First-principles data

When polar orthorhombic (Pca21) Hf0.5Zr0.5O2 with Gd on 6.25% of the cation sites, Ge on 3.12% of the cation sites and compensating vacancies on 1.56% of the O sites (stress-free, one quasi-random Zr15Hf14Gd2GeO63 cell, single domain, axis 1 the long one and 3 along the polarization as counted from fluorite) is calculated with DFT-LDA (remark: not checked against measurements), the elastic constant C11 is 357 GPa, the elastic constant C22 is 397 GPa, the elastic constant C33 is 389 GPa, the elastic constant C23 is 138 GPa, the elastic constant C13 is 124 GPa and the elastic constant C12 is 155 GPa.
When Pca2₁ ZrO2 with 6.25% Sn on the cation sites (coherently strained (111) film, 0% biaxial, disorder represented by one Zr30Sn2O64 quasirandom cell, single ferroelectric domain, 1-axis long, 3-axis parallel to the fluorite-referenced polarization) is calculated with DFT (PBEsol) (remark: not checked against measurements), the elastic constant C11 is 331 GPa, the elastic constant C22 is 367 GPa, the elastic constant C33 is 355 GPa, the elastic constant C23 is 119 GPa, the elastic constant C13 is 94 GPa and the elastic constant C12 is 130 GPa.
When Hf0.5Zr0.5O2:(Mg,Nb) in the polar Pca2₁ phase, on 6.25% and 12.5% of cation sites respectively (0 GPa, Hf13Zr13Nb4Mg2O64 quasirandom supercell, single configuration, single domain, 1-axis on the long axis, 3-axis on the polarization vector as defined from cubic fluorite) is calculated with r2SCAN+rVV10 (remark: not checked against measurements), the elastic constant C11 is 348 GPa, the elastic constant C22 is 381 GPa, the elastic constant C33 is 376 GPa, the elastic constant C23 is 122 GPa, the elastic constant C13 is 95 GPa and the elastic constant C12 is 132 GPa.
When HfO2:(Y,V) in the polar Pca2₁ phase, on 3.12% and 3.12% of cation sites respectively (0 GPa, Hf30YVO64 quasirandom supercell, single configuration, single domain, 1-axis on the long axis, 3-axis on the polarization vector as defined from cubic fluorite) is calculated with r2SCAN meta-GGA (remark: not checked against measurements), the elastic constant C11 is 309 GPa, the elastic constant C22 is 392 GPa, the elastic constant C33 is 389 GPa, the elastic constant C23 is 125 GPa, the elastic constant C13 is 88 GPa and the elastic constant C12 is 117 GPa.
We ran r2SCAN+rVV10 on Pca2₁ Hf0.75Zr0.25O2 with 3.12% Ti on the cation sites (0 GPa, Hf23Zr8TiO64 quasirandom supercell, single configuration, single domain, 1-axis on the long axis, 3-axis on the polarization vector as defined from cubic fluorite) (remark: not checked against measurements) and found that its elastic constant C11 is 386 GPa, its elastic constant C22 is 407 GPa, its elastic constant C33 is 395 GPa, its elastic constant C23 is 129 GPa, its elastic constant C13 is 109 GPa and its elastic constant C12 is 147 GPa.
When wurtzite-type Zn0.67Mg0.33O containing La at 4.17% of cation sites and charge-balancing cation vacancies at 2.08% of cation sites (zero pressure, one Zn29Mg16La2O48 SQS, single-domain state) is calculated with HSE06 hybrid DFT (remark: not checked against measurements), the elastic constant C11 is 185 GPa, the elastic constant C12 is 102 GPa, the elastic constant C13 is 89 GPa, the elastic constant C33 is 170 GPa and the elastic constant C44 is 44 GPa.
We ran DFT (PBEsol) on ZrO2:(La,V) in the polar Pca2₁ phase, on 3.12% and 3.12% of cation sites respectively (0 GPa, Zr30LaVO64 quasirandom supercell, single configuration, single domain, 1-axis on the long axis, 3-axis on the polarization vector as defined from cubic fluorite) (remark: not checked against measurements) and found that its elastic constant C11 is 296 GPa, its elastic constant C22 is 353 GPa, its elastic constant C33 is 344 GPa, its elastic constant C23 is 121 GPa, its elastic constant C13 is 94 GPa and its elastic constant C12 is 118 GPa.
When ZrO2:(Ba,W) in the polar Pca2₁ phase, on 3.12% and 3.12% of cation sites respectively (0 GPa, Zr30BaWO64 quasirandom supercell, single configuration, single domain, 1-axis on the long axis, 3-axis on the polarization vector as defined from cubic fluorite) is calculated with HSE06 hybrid DFT (remark: not checked against measurements), the elastic constant C11 is 217 GPa, the elastic constant C22 is 352 GPa, the elastic constant C33 is 344 GPa, the elastic constant C23 is 121 GPa, the elastic constant C13 is 52 GPa and the elastic constant C12 is 89 GPa.
When polar orthorhombic (Pca21) ZrO2 with Ga on 9.38% of the cation sites and V on 9.38% of the cation sites (stress-free, one quasi-random Zr26Ga3V3O64 cell, single domain, axis 1 the long one and 3 along the polarization as counted from fluorite) is calculated with r2SCAN+rVV10 (remark: not checked against measurements; the polar phase is strongly distorted), the elastic constant C11 is 237 GPa, the elastic constant C22 is 353 GPa, the elastic constant C33 is 360 GPa, the elastic constant C23 is 139 GPa, the elastic constant C13 is 82 GPa and the elastic constant C12 is 106 GPa.